Calculated properties

According to r2SCAN + Landauer transport, Si occupying Al sites at a symmetric tilt boundary in CsCl-type NiAl (Σ = 5, boundary plane (210), tilt axis [001]) (1.36 solute atoms per nm²) (remark: this method missed its lab check on pure metals' clean boundaries; may not be converged) has an excess specific resistance relative to the clean boundary of 0.033 fΩ m², a resistance-area product of 0.850 fΩ m², a mean probability of electron backscattering at the interface of 46.4 % and a ballistic Landauer conductance per unit area of 0.5455 ×10¹⁵ S/m². At the PBEsol + Landauer transport level, Al substituting for Si at the (111) twin boundary in MnP-type NiSi (2.63 solute atoms per nm²) (remark: the same calculation in r2SCAN missed its lab check on pure metals' clean boundaries; the solute hardly binds there; the solute's site lies off the boundary plane; may not be converged) shows an excess specific resistance relative to the clean boundary of 0.010 fΩ m², a resistance-area product of 1.48 fΩ m², a mean probability of electron backscattering at the interface of 47.8 % and a ballistic Landauer conductance per unit area of 0.3240 ×10¹⁵ S/m². At the PBEsol + Landauer transport level, Si at the Σ7 (321)[-111] symmetric tilt grain boundary in fcc Cu (substituting for Cu, 1.05 solute atoms per nm²) (remark: the same calculation in r2SCAN missed its lab check on pure metals' clean boundaries; may not be converged) shows an excess specific resistance relative to the clean boundary of 0.023 fΩ m², a resistance-area product of 0.178 fΩ m², a mean probability of electron backscattering at the interface of 16.9 % and a ballistic Landauer conductance per unit area of 0.9515 ×10¹⁵ S/m². According to PBEsol + Landauer transport, the fcc Ir Σ7(321)[-111] symmetric tilt GB with O solute (substituting for Ir, 3.62 solute atoms per nm²) (remark: the same calculation in r2SCAN missed its lab check on pure metals' clean boundaries; may not be converged) has an excess specific resistance relative to the clean boundary of 0.078 fΩ m², a resistance-area product of 0.802 fΩ m², a mean probability of electron backscattering at the interface of 61.8 % and a ballistic Landauer conductance per unit area of 0.7707 ×10¹⁵ S/m². According to PBEsol + Landauer transport, the Ru-decorated Σ9 (114)[1-10] symmetric tilt grain boundary in fcc Rh (substituting for Rh, 3.26 solute atoms per nm²) (remark: the same calculation in r2SCAN missed its lab check on pure metals' clean boundaries; may not be converged) has an excess specific resistance relative to the clean boundary of 0.033 fΩ m², a resistance-area product of 0.452 fΩ m², a mean probability of electron backscattering at the interface of 51.6 % and a ballistic Landauer conductance per unit area of 1.141 ×10¹⁵ S/m². At the r2SCAN + Landauer transport level, Zn in the core of a Σ7 (0001) twist GB in hexagonal close-packed Ru (substituting for Ru, 0.75 solute atoms per nm²) (remark: this method missed its lab check on pure metals' clean boundaries; may not be converged) shows an excess specific resistance relative to the clean boundary of 0.047 fΩ m², a resistance-area product of 0.674 fΩ m², a mean probability of electron backscattering at the interface of 53.2 % and a ballistic Landauer conductance per unit area of 0.7890 ×10¹⁵ S/m². At the r2SCAN + Landauer transport level, Cl at the Al site of the Σ3 (112) symmetric tilt grain boundary about [1-10] in L1₂ Al3Sc (GB solute coverage = 1.22 atoms nm⁻²) (remark: this method missed its lab check on pure metals' clean boundaries; may not be converged) shows an excess specific resistance relative to the clean boundary of 0.18 fΩ m², a resistance-area product of 1.96 fΩ m², a mean probability of electron backscattering at the interface of 52.4 % and a ballistic Landauer conductance per unit area of 0.2675 ×10¹⁵ S/m².